First-principles data

When CuZn₇Ge₈N₁₆ (P1, #1) is calculated with r²SCAN (remark: the magnetic order is undecided), the net spin moment is 0.0 μB/atom.

When FeSi-type cobalt monosilicide is calculated with r²SCAN, the net spin moment is 0.0 μB/atom.

We ran HSE on Mg₄TcN₅ (I4̄, #82) and found that its net spin moment is 0.0 μB/atom.

We ran r²SCAN on Ca₅H₂Si₂O₈ (P2₁/c, #14) and found that its net spin moment is 0.0 μB/atom.

We ran r²SCAN on PtSi (I4/mmm) and found that its net spin moment is 0.0 μB/atom.

We ran r²SCAN on gadolinium titanium tantalate (GdTiTaO₆) (Pna2₁, #33) (remark: the magnetic order is undecided) and found that its net spin moment is 0.0 μB/atom.

We ran r²SCAN on Li₂TaAl (P4mm, #99) and found that its net spin moment is 0.0 μB/atom.

We ran r²SCAN on CoBO₃ (R3̄c, #167) and found that its net spin moment is 0.0 μB/atom.

When NiPS (P213) is calculated with r²SCAN (remark: the magnetic order is undecided), the net spin moment is 0.2 μB/atom.

We ran r²SCAN on YOs₃Be₂Al₆ (P6/mmm, #191) and found that its net spin moment is 0.0 μB/atom.

When ZnAl2P4H4 (I-4) is calculated with HSEsol, the net spin moment is 0.0 μB/atom.

We ran r²SCAN on Zn₂OH(OH) (Cmc2₁, #36) and found that its net spin moment is 0.0 μB/atom.

When PbCu₂HgTe₄ (I4̄2m, #121) is calculated with r²SCAN+rVV10, the net spin moment is 0.0 μB/atom.

When In₃₁TcO₃₁N (Cm, #8) is calculated with r²SCAN (remark: the magnetic order is undecided), the net spin moment is 0.0 μB/atom.

When PbIn15Te8S16 (Cm) is calculated with HSEsol, the net spin moment is 0.0 μB/atom.

When CsLa₃SnTe₃ (Pm3̄m, #221) is calculated with r²SCAN+rVV10, the net spin moment is 0.0 μB/atom.